Compound & Space group & System & Theory & Remark & Result \\
\hline
tetragonal NiNb & P4/nmm, tetragonal & - & LDA & - & density of states N(E) averaged over approximately E$_{F}$ ± 0.4 eV 0.740 states/eV per atom \\
Zr4AlAs & P4/mcc & (101) surface, 4.2 Å film & r²SCAN & - & density of states N(E) averaged over approximately E$_{F}$ ± 0.2 eV 1.174 states/eV per atom \\
trigonal Cd$_{3}$Se$_{2}$Te & P31m, trigonal & substitutional Ga impurity at the Cd site (Ga$_\text{Cd}$) (next to 4 Se), 1 in 18 & HSE06 & doubtful: it includes the strain energy of another functional's geometry & substitution energy E$_{sub}$ 1.22 eV \\
(1 1 0)-oriented tetragonal Co$_{2}$RhFe$_{3}$ surface & P4/mmm, tetragonal & 4.0 Å film & GGA-PBEsol & - & average nearest-neighbour interatomic distance 2.359 Å; vertical distance between the film's topmost and bottommost nuclei 2.029 Å; separation of the closest pair of atoms 2.327 Å \\